{"formula": "CaTl2P2(0001) surface", "sg": "P63/mmc, hexagonal", "xc": "r²SCAN", "E_vac − E_VBM [eV]": 4.28}
{"formula": "wurtz-stannite Li2CdSnS4(010) surface", "xc": "r2SCAN+rVV10", "E_vac − E_VBM [eV]": 6.34}
{"formula": "CaSn2As2(0001) surface", "sg": "R-3m, rhombohedral", "xc": "r2SCAN+rVV10", "E_vac − E_VBM [eV]": 3.77}
{"formula": "SrY2O4", "sg": "Pnma", "case": "(001) surface", "xc": "r²SCAN", "E_vac − E_VBM [eV]": 5.36}
{"formula": "β-strontium cyanamide(01-12) surface", "xc": "r²SCAN", "E_vac − E_VBM [eV]": 4.45}
{"formula": "DyHI2(0001) surface", "sg": "P63/mmc, hexagonal", "xc": "r2SCAN+rVV10", "remark": "4f levels left out", "E_vac − E_VBM [eV]": 6.19}
{"formula": "NiTeO4(11-1) surface", "sg": "P21/c, monoclinic", "xc": "r2SCAN+U+rVV10", "E_vac − E_VBM [eV]": 7.57}
{"formula": "sodium silicide(100) surface", "sg": "C2/c, monoclinic", "xc": "r²SCAN", "E_vac − E_VBM [eV]": 3.30}
{"formula": "Li4Sn3Se8", "sg": "R-3m", "case": "(0001) surface", "xc": "r²SCAN", "E_vac − E_VBM [eV]": 4.61}
{"formula": "cesium ruthenate(001) surface", "sg": "Pnma, orthorhombic", "xc": "r2SCAN+rVV10", "E_vac − E_VBM [eV]": 3.32}
{"formula": "NaBaBO3(001) surface", "sg": "C2/m, monoclinic", "xc": "r²SCAN", "E_vac − E_VBM [eV]": 3.55}
{"formula": "Tl2ZnGeTe4", "sg": "I-42m", "case": "(110) surface", "xc": "r2SCAN+rVV10", "E_vac − E_VBM [eV]": 4.50}
{"formula": "ZnScGaO4(110) surface", "sg": "Imma, orthorhombic", "xc": "r²SCAN", "E_vac − E_VBM [eV]": 5.83}
{"formula": "SrAg2SnS4(010) surface", "sg": "I222, orthorhombic", "xc": "r²SCAN", "E_vac − E_VBM [eV]": 5.74}
{"formula": "Mg2In2Se5(0001) surface", "sg": "P-3m1, trigonal", "xc": "r2SCAN+rVV10", "E_vac − E_VBM [eV]": 5.51}
{"formula": "β-Ga2Se3", "sg": "Cc", "case": "(010) surface", "xc": "r²SCAN", "E_vac − E_VBM [eV]": 5.67}